| compound | case | method | remark | result |
|---|---|---|---|---|
| amorphous HfO2 on amorphous Al2O3 | O vacancy (charge -2; spin moment 2 μB; 5.1 Å into the amorphous HfO2 from the interface; nearest its centre are Hf at 1.9 Å, Hf at 2.2 Å and Hf at 2.2 Å) in a stack | PBEsol on HSE06 geometries | atoms' shifts narrowly missed their lab check; one small model of the interface; includes a wider rearrangement of the stack | initial-state O 1s core-level shift (CLS) in binding energy due to the defect for a single atom at 2.7 Å from its centre (higher in value of 2 inequivalent sites there) 0.01 eV; defect-induced O 1s XPS binding energy shift in the initial-state approximation for the one atom of the lower-valued of 2 types located 2.9 Å from the center of the defect -0.38 eV; initial-state O 1s core-level shift (CLS) in binding energy due to the defect for a single atom at 2.9 Å from its centre (higher in value of 2 inequivalent sites there) -0.29 eV; defect-induced O 1s BE shift in the initial-state approximation (one atom, 3.0 Å from the defect center) -0.27 eV; defect-induced O 1s BE shift in the initial-state approximation (one atom, 3.1 Å from the defect center) -0.33 eV; defect-induced O 1s BE shift in the initial-state approximation (one atom, 3.2 Å from the defect center) -0.24 eV |
| amorphous HfO2 on amorphous In2O3 | O vacancy (charge 0; 1.3 Å into the amorphous In2O3 from the interface; nearest its centre are In at 1.8 Å, Hf at 2.3 Å and O at 2.4 Å) in a stack | PBEsol on HSE06 geometries | atoms' shifts narrowly missed their lab check; one small model of the interface | defect-induced O 1s XPS binding energy shift in the initial-state approximation for the one atom of the lower-valued of 2 types located 2.8 Å from the center of the defect 0.25 eV; initial-state O 1s core-level shift (CLS) in binding energy due to the defect for a single atom at 2.8 Å from its centre (higher in value of 2 inequivalent sites there) 0.35 eV; defect-induced O 1s BE shift in the initial-state approximation (one atom, 2.9 Å from the defect center) 0.30 eV; defect-induced O 1s XPS binding energy shift in the initial-state approximation for the one atom of the lower-valued of 2 types located 3.0 Å from the center of the defect 0.12 eV; initial-state O 1s core-level shift (CLS) in binding energy due to the defect for a single atom at 3.0 Å from its centre (higher in value of 2 inequivalent sites there) 0.33 eV; defect-induced O 1s BE shift in the initial-state approximation (one atom, 3.1 Å from the defect center) 0.21 eV |